Computed values

According to r²SCAN ΔSCF on r²SCAN+rVV10 geometries, a Cl atom (in Cl5Si2; bonded to Si; one of 5 alike) of the adsorbed product of the step O-H* + Si2Cl6 → O-Si(SiCl3)Cl2* + HCl (SiCl3 = trichlorosilyl) on amorphous InGaZnO4 with 6.9 OH per nm² (coverage 0.86 per nm²) (remark: not checked against measurements; one small patch, and a learned potential made the glass; the surface is metastable, as it has a lower form; the product may have lower forms) has a Cl 2p3/2 core-electron binding energy shift (ΔCEBE) relative to Cl bound to Si in an isolated Si$_{2}$Cl$_{6}$ molecule of -1.35 eV, a ΔBE_initial(Cl 2p3/2) vs. Cl bonded to Si in Si$_{2}$Cl$_{6}$(g) of -0.46 eV and a final-state term of ΔBE(Cl 2p3/2) vs. gas-phase Si$_{2}$Cl$_{6}$ (reference Cl bonded to Si) of -0.89 eV.